First-principles data

[HISS] bixbyite indium(III) oxide (Ia-3), Mg dopant on an In site, In site with O coordination number 6 and average bond distance 2.19 Å, supercell moment 1 μB for charge 0, 0 μB for charge -1, metastable atomic arrangement for charge -1 (remark: the same atoms are lower as another defect; such values missed their lab check): ΔE_rel at q = 0, initial geometry q = -1 = 1.14 eV, SHR in charge state 0, from the geometry of charge state -1 = 35, effective phonon frequency ħΩ for charge state 0 in the 0/-1 configuration coordinate diagram = 29 meV, ΔE_rel at q = -1, initial geometry q = 0 = 1.57 eV, SHR in charge state -1, from the geometry of charge state 0 = 39, effective phonon frequency ħΩ for charge state -1 in the 0/-1 configuration coordinate diagram = 37 meV